Within r2SCAN meta-GGA, CdPPt₅ (P4/mmm, tetragonal) is found to have a density ρ of 16.90 g/cm3, a decomposition energy (negative if stable) of -56 meV per atom, an E_coh of 5.09 eV/atom and a total density of states (TDOS) at E_F of 0.40 per eV per atom.
Within r2SCAN meta-GGA, ScZn11Al (Imm2) is found to have a volume of 15 Å³ per atom.
BSe2 (P21) (no spin) was studied in r2SCAN+rVV10, where its density ρ equals 3.80 g/cm3 and its E_coh equals 4.06 eV/atom.
Ba₃Ir₂O₉ (R3̄c, rhombohedral) was studied in r2SCAN meta-GGA, where its B_0 equals 79 GPa.